DFT results

At the DFT-r2SCAN level, B3 beryllium telluride shows a net moment of 0.00 μB per atom.
When EuO (Fm-3m) is measured, the saturation moment per atom is 3.4 μB (NaCl type, 0 K). At the DFT-r2SCAN level, rock-salt europium(II) oxide shows a net moment of 3.49 μB per atom.
According to DFT-r2SCAN, β-gallia in No. 12 has a net moment of 0.00 μB per atom.
According to DFT-r2SCAN, NaMoO3 in Pm-3m (remark: the magnetic order is undecided) has a net moment of 0.03 μB per atom.
At the DFT-r2SCAN level, F3KPd in No. 221 shows a net moment of 0.00 μB per atom.
According to r2SCAN+rVV10, tetrafluorosilane in No. 217 has a net moment of 0.00 μB per atom.